Computed values

Crystal  System  Method  Remark  O 1s XPS binding energy shift from the pristine host (initial-state approximation, one atom 0.9 Å away from the defect center) [eV]  O 1s XPS binding energy shift from the pristine host (initial-state approximation, one atom 2.2 Å away from the defect center) [eV]  O 1s XPS binding energy shift from the pristine host (initial-state approximation, one atom 2.4 Å away from the defect center) [eV]  O 1s XPS binding energy shift from the pristine host (initial-state approximation, one atom 2.7 Å away from the defect center) [eV]  O 1s XPS binding energy shift from the pristine host (initial-state approximation, one atom 3.0 Å away from the defect center) [eV]  Oxygen 1s initial-state core-level shift (CLS) in binding energy with respect to the pristine crystal, for the one atom with the lower value among 2 inequivalent types 3.2 Å from the center of the defect [eV]
monoclinic HfO2  Ba–Li complex (Ba(Hf)–Li(i)), q = -1  r2SCAN  such values missed their lab check  -0.58  -0.22  -0.50  -0.67  0.10  -0.73